Calculated properties

IrBa₃O₇ (space group P4/mbm, tetragonal); r2SCAN meta-GGA; elastic constant (C11) 91.6 GPa; elastic constant (C12) 78.6 GPa; elastic constant (C13) 66.1 GPa; elastic constant (C33) 165 GPa; elastic constant (C44) 52.0 GPa; elastic constant (C66) 41.8 GPa